Calculated properties

## Ag2ZnGa (Imm2)
r²SCAN results
atomic volume: 16.2 Å^3/atom

## monoclinic BiIMnSe2 (C2/m)
r²SCAN+rVV10 results
stiffness coefficient c46: 6.5 GPa